Calculated properties

r²SCAN+U shifted to the HSE06 gap predicts that Tl<sub>3</sub>ZnMn<sub>2</sub>F<sub>9</sub> (#164) has an onset of direct absorption at 1 per μm of 5.00 eV, a theoretical onset above band gap of 0.46 eV, an onset of direct absorption at 10 per μm of 5.70 eV, a direct absorption at 589 nm of 0.00 per μm and an efficiency of an ideal solar cell 0.5 μm thick by direct absorption of 0.0 %.

r²SCAN+rVV10 shifted to the HSE06 gap gives NaTlPbCl6 (P-31c) an onset of direct absorption at 1 per μm of 3.15 eV, a theoretical onset above band gap of 0.07 eV, an onset of direct absorption at 10 per μm of 3.16 eV, a direct absorption at 589 nm of 0.00 per μm and an efficiency of an ideal solar cell 0.5 μm thick by direct absorption of 2.2 %.

r²SCAN+rVV10 shifted to the HSE06 gap predicts that YIn2AlS6 (C2/c) has an onset of direct absorption at 1 per μm of 3.11 eV, a theoretical onset above band gap of 0.36 eV, an onset of direct absorption at 10 per μm of 3.52 eV, a direct absorption at 589 nm of 0.00 per μm and an efficiency of an ideal solar cell 0.5 μm thick by direct absorption of 3.7 %.

r²SCAN+rVV10 shifted to the HSE06 gap gives Rb<sub>3</sub>Mg<sub>2</sub>Br<sub>2</sub>Cl<sub>5</sub> (#139) an onset of direct absorption at 1 per μm of 5.88 eV, a theoretical onset above band gap of 0.16 eV, an onset of direct absorption at 10 per μm of 6.77 eV, a direct absorption at 589 nm of 0.00 per μm and an efficiency of an ideal solar cell 0.5 μm thick by direct absorption of 0.0 %.

r²SCAN shifted to the HSE06 gap predicts that Bi<sub>2</sub>MgO<sub>4</sub> (#135) has an onset of direct absorption at 1 per μm of 3.71 eV, a theoretical onset above band gap of 0.31 eV, an onset of direct absorption at 10 per μm of 3.91 eV, a direct absorption at 589 nm of 0.00 per μm and an efficiency of an ideal solar cell 0.5 μm thick by direct absorption of 0.6 %.

r²SCAN shifted to the HSE06 gap predicts that Na<sub>2</sub>TiWO<sub>6</sub> (#99) has an onset of direct absorption at 1 per μm of 3.87 eV, a theoretical onset above band gap of 0.93 eV, an onset of direct absorption at 10 per μm of 3.97 eV, a direct absorption at 589 nm of 0.00 per μm and an efficiency of an ideal solar cell 0.5 μm thick by direct absorption of 0.2 %.

r²SCAN+rVV10 shifted to the HSE06 gap gives Pd(AsF<sub>6</sub>)<sub>2</sub> (#2) an onset of direct absorption at 1 per μm of 4.35 eV, a theoretical onset above band gap of 0.05 eV, an onset of direct absorption at 10 per μm of 5.70 eV, a direct absorption at 589 nm of 0.00 per μm and an efficiency of an ideal solar cell 0.5 μm thick by direct absorption of 0.0 %.

r²SCAN+rVV10 shifted to the HSE06 gap predicts that TlPb<sub>2</sub>NpCl<sub>8</sub> (#47) has an onset of direct absorption at 1 per μm of 3.60 eV, a theoretical onset above band gap of 0.43 eV, an onset of direct absorption at 10 per μm of 5.81 eV, a direct absorption at 589 nm of 0.00 per μm and an efficiency of an ideal solar cell 0.5 μm thick by direct absorption of 1.1 %.